## amorphous InGaZnO₄ with a low mass density of 5.53 g cm⁻³, Zn atom (neighbours O at 1.94, 1.95, 2.02 and 2.06 Å; nearest metal Ga at 3.03 Å; 3.72 Å from the defect) at an O vacancy holding one H (charge 0; as H on metal; the missing O was bonded to 4 In; nearest metals In at 2.2 Å, In at 2.3 Å, In at 2.6 Å, In at 2.7 Å and Ga at 3.6 Å)
r2SCAN results
remark: a learned potential made the glass; this form is never the stable one in HSE06
s-orbital spin population in the atom's PAW sphere: 0.003 electrons
p spin population ρp inside the atom's PAW sphere: 0.003 electrons
local d spin magnetization in the PAW sphere: 0.002 electrons